Simulation summary

| formula | space group | method | remark | result | expt. |
|---|---|---|---|---|---|
| AlSiS | R-3m, no. 166 | the RPA on formation and cohesion (on r²SCAN's orbitals) | - | RPA formation energy -0.75 eV atom⁻¹; E$_{coh}$ (RPA) 4.23 eV atom⁻¹ | - |
| Na$_3$AlAs$_2$ | Ibam, no. 72 | the RPA on formation and cohesion (on r²SCAN's orbitals) | from grey As | RPA formation energy -0.67 eV atom⁻¹ | - |
| SrCoF$_6$ | R-3m, no. 166 | the RPA on formation and cohesion (on r²SCAN's orbitals) | from ferromagnetic hcp Co and F2 molecules | RPA formation energy -2.61 eV atom⁻¹ | - |
| HgAsP | I2$_1$2$_1$2$_1$, no. 24 | the RPA on formation and cohesion (on r²SCAN's orbitals) | from grey As | RPA formation energy 0.081 eV atom⁻¹ | - |
| Zr$_3$Si$_2$ | P4/mbm, no. 127 | the RPA on formation and cohesion (on r²SCAN's orbitals) | from hcp Zr | RPA formation energy -0.886 eV atom⁻¹ | formation enthalpy = -385 kJ/mol (298 K) |
| Ni2In-type MnNiGa | - | the RPA on formation and cohesion (on r²SCAN's orbitals) | from α-Mn | RPA formation energy -0.35 eV atom⁻¹ | - |
| Sc$_3$In$_5$ | Cmmm, no. 65 | the RPA on formation and cohesion (on r²SCAN's orbitals) | from fcc In | RPA formation energy -0.402 eV atom⁻¹ | - |
| Al$_3$Si$_2$P$_3$ | R3m, no. 160 | the RPA on formation and cohesion (on r²SCAN's orbitals) | - | RPA formation energy -0.44 eV atom⁻¹; E$_{coh}$ (RPA) 4.02 eV atom⁻¹ | - |
| Nb$_2$InC MAX phase | - | the RPA on formation and cohesion (on r²SCAN's orbitals) | from fcc In | RPA formation energy -0.53 eV atom⁻¹ | - |
| hafnon (HfSiO$_4$) | - | the RPA on formation and cohesion (on r²SCAN's orbitals) | - | RPA formation energy -3.45 eV atom⁻¹; E$_{coh}$ (RPA) 6.89 eV atom⁻¹ | formation enthalpy = -2050.6 kJ/mol (hafnon (zircon structure), 298 K, drop solution calorimetry) |
| Heusler Co2FeSn | Fm-3m | the RPA on formation and cohesion (on r²SCAN's orbitals) | from ferromagnetic hcp Co and white Sn | RPA formation energy -0.071 eV atom⁻¹ | - |
| orthorhombic MnCoSi | - | the RPA on formation and cohesion (on r²SCAN's orbitals) | from α-Mn and ferromagnetic hcp Co | RPA formation energy -0.403 eV atom⁻¹ | - |
| TiTaC2 | R-3m | the RPA on formation and cohesion (on r²SCAN's orbitals) | from hcp Ti | RPA formation energy -0.88 eV atom⁻¹ | - |
| RuAs | Pnma, no. 62 | the RPA on formation and cohesion (on r²SCAN's orbitals) | from grey As | RPA formation energy -0.31 eV atom⁻¹ | - |
| L21 Fe$_2$TiGa | - | the RPA on formation and cohesion (on r²SCAN's orbitals) | from hcp Ti | RPA formation energy -0.287 eV atom⁻¹ | - |
| CaZnOS | P6$_3$mc, no. 186 | the RPA on formation and cohesion (on r²SCAN's orbitals) | - | RPA formation energy -2.12 eV atom⁻¹; E$_{coh}$ (RPA) 4.08 eV atom⁻¹ | - |
| Zr$_2$ZnC | Cmcm, no. 63 | the RPA on formation and cohesion (on r²SCAN's orbitals) | from hcp Zr | RPA formation energy -0.675 eV atom⁻¹ | - |
| Ti$_2$ZnN | Cmcm, no. 63 | the RPA on formation and cohesion (on r²SCAN's orbitals) | from hcp Ti | RPA formation energy -1.05 eV atom⁻¹ | - |
| LaCuAl3 | I4mm | the RPA on formation and cohesion (on r²SCAN's orbitals) | - | RPA formation energy -0.51 eV atom⁻¹ | - |
| SrAg$_2$Se$_2$ | P-3m1, no. 164 | the RPA on formation and cohesion (on r²SCAN's orbitals) | - | RPA formation energy -1.02 eV atom⁻¹; E$_{coh}$ (RPA) 3.37 eV atom⁻¹ | - |
| CF-type CaAl$_2$O$_4$ | - | the RPA on formation and cohesion (on r²SCAN's orbitals) | - | RPA formation energy -3.37 eV atom⁻¹; E$_{coh}$ (RPA) 5.92 eV atom⁻¹ | CaAl2O4 (P21/c): formation enthalpy = -560 kcal/mol (298 K) |
| manganous carbonate (MnCO3) | P2/c, monoclinic | the RPA on formation and cohesion (on r²SCAN's orbitals) | from α-Mn and O2 molecules | RPA formation energy -1.749 eV atom⁻¹ | MnCO3 (rhodochrosite, R-3c): formation enthalpy = -894.1 kJ/mol (298.15 K) |
| ZrNb$_7$ | R-3m, no. 166 | the RPA on formation and cohesion (on r²SCAN's orbitals) | from hcp Zr | RPA formation energy 0.04 eV atom⁻¹ | - |
| Ca3P4 | Fdd2 | the RPA on formation and cohesion (on r²SCAN's orbitals) | - | RPA formation energy -1.04 eV atom⁻¹; E$_{coh}$ (RPA) 3.62 eV atom⁻¹ | - |